Experimentally, DyP (Fm-3m) has a density of 7.107 g/cm³ (X-ray). With r2SCAN meta-GGA, we obtain for DyP [Fm$\bar{3}$m] a shear modulus μ of 66.5 GPa, a Young's modulus E of 161 GPa, a ν of 0.21, a theoretical density of 7.07 g/cc, a hydrostatic bulk modulus of 92.4 GPa and a universal anisotropy index (5G_V/G$_R$ + K$_V$/K$_R$ − 6) of 0.44. Calculations on Y$_2$Ni$_{12}$Si$_7$ [P$\bar{6}$] with r2SCAN meta-GGA yield a shear modulus μ of 68.9 GPa, a Young's modulus E of 183 GPa, a ν of 0.33, a theoretical density of 6.78 g/cc, a hydrostatic bulk modulus of 178 GPa and a universal anisotropy index (5G_V/G$_R$ + K$_V$/K$_R$ − 6) of 0.25. Calculations on Ba$_2$FeRhO$_6$ [Fm$\bar{3}$m] with r2SCAN+U yield a shear modulus μ of 88.8 GPa, a Young's modulus E of 225 GPa, a ν of 0.27, a theoretical density of 6.82 g/cc, a hydrostatic bulk modulus of 162 GPa and a universal anisotropy index (5G_V/G$_R$ + K$_V$/K$_R$ − 6) of 0.09. With r2SCAN meta-GGA, we obtain for Sr$_2$Mn$_2$Si$_2$C [C2/m] a shear modulus μ of 52.9 GPa, a Young's modulus E of 124 GPa, a ν of 0.18, a theoretical density of 4.36 g/cc, a hydrostatic bulk modulus of 63.5 GPa and a universal anisotropy index (5G_V/G$_R$ + K$_V$/K$_R$ − 6) of 0.39.